Computed values

Q: What does r²SCAN give for AgNi$_2$AlO$_6$ (space group No. 12)?
A: The E$_f$ is -1.41 eV per atom.

Q: What does r²SCAN give for Sc$_6$Pd$_7$Al$_{16}$ (space group No. 225)?
A: The E$_f$ is -0.69 eV per atom.

Task: estimate the r²SCAN result for Ba$_8$Mo$_8$O$_{31}$(O$_2$) (space group No. 1).
Answer: modulus of rigidity 25 GPa and Young's modulus 65 GPa

Task: estimate the r2SCAN+rVV10 result for Sr$_3$Ni$_4$ (space group No. 166).
Answer: E$_f$ 0.03 eV per atom

Q: What does the study of a defect in DD-RSH-CAM (with r2SCAN's lattice and size correction) give for a hydrogen interstitial (H$_\text{i}$) in Li$_6$MgCd$_3$Sb$_2$O$_{12}$ (space group No. 3)?
A: The DD-RSH-CAM formation energy of H_i⁺ at the VBM referenced to H$_2$ gas is -2.94 eV.

Task: estimate the HSE06 result for La3BiO6 (space group Ia-3).
Answer: theoretical lowest direct bandgap 3.66 eV, theoretical E$_g$^SOC 3.22 eV, volumetric mass density 6.67 g/cm³ and formation energy with respect to competing phases 53 meV/atom

Q: What does HSE06 give for Tl$_3$Y$_3$WO$_{12}$ (space group No. 146)?
A: The theoretical energy gap is 3.33 eV.

Q: What does RPBE give for the (100) surface of Fe2Co3Al (space group P4/nmm)?
A: The DFT-RPBE adsorption energy E$_{ads}$ of H is -0.59 eV, the DFT-RPBE adsorption energy E$_{ads}$ of N is -0.54 eV and the hydrogen adsorption energy minus nitrogen adsorption energy calculated with the RPBE functional is -0.05 eV.